First-principles data

| formula | space group | theory | ΔE_mix vs. R3m Mg3CdZn2S6 and R3m Mg3CdZn2Te6 [meV per atom] |
|---|---|---|---|
| Zn2CdMg3Te3S3 | Pm | MACE-MPA-0 (machine-learned potential) | 39.18 |